DFT results

According to PBEsol, ScAuGa [P-6m2] has a volume of 18 Å³/atom.
According to LDA, HfFe4Al8 [I4/mmm] (at 7.5 GPa) has a volume of 13 Å³/atom.